Simulation summary

rVV10 gives AuAlSSe (space group Pm, #6) (using the InAlSSe cell parameters) an average DOS within approximately ±0.2 eV of the Fermi level of 0.527 states/eV per atom.
PBEsol gives Nb4Ru3Mo2 (space group P-3m1) (remark: doubtful: the average over energy may be far from the value at the Fermi level itself, and can even change the other way) an average DOS within approximately ±0.2 eV of the Fermi level of 0.978 states/eV per atom.
r2SCAN gives In5N3Sb2 (space group R-3m, #166) (using the In5N3As2 cell parameters) an average DOS within approximately ±0.2 eV of the Fermi level of 0.240 states/eV per atom.
r2SCAN predicts that Ti2PtPdGa2 (space group P-6m2) has an average DOS within approximately ±0.2 eV of the Fermi level of 0.590 states/eV per atom, an orientationally averaged unscreened plasma frequency of 5.317 eV, an intraband plasma energy for polarisation parallel to the basal plane of 3.675 eV, a c-axis Drude plasma frequency of 7.601 eV, a ρ_0λ averaged over transport directions of 9.507 10⁻¹⁶ Ω m² and a (ρλ)_ab of 18.78 10⁻¹⁶ Ω m².
OFR2 gives SrPtP2 (space group P2/m, #10) an average DOS within approximately ±0.2 eV of the Fermi level of 0.092 states/eV per atom.
r2SCAN predicts that IrIn2 (space group P-62m, #189) has an average DOS within approximately ±0.2 eV of the Fermi level of 0.349 states/eV per atom.
BEEF-vdW gives LaCuSb (space group P-6m2, #187) an average DOS within approximately ±0.2 eV of the Fermi level of 0.869 states/eV per atom, an average Fermi velocity of 2.859 10⁵ m/s, an orientationally averaged unscreened plasma frequency of 3.085 eV, an intraband plasma energy for polarisation parallel to the basal plane of 3.233 eV, a c-axis Drude plasma frequency of 2.766 eV and a ρ_0λ averaged over transport directions of 17.78 10⁻¹⁶ Ω m².
LDA predicts that TiAg (space group Pmma) has an average DOS within approximately ±0.2 eV of the Fermi level of 1.432 states/eV per atom, an average Fermi velocity of 2.419 10⁵ m/s, a spin polarisation in the vicinity of the Fermi level of -8.77 % and a maximum local spin moment of 0.288 Bohr magnetons.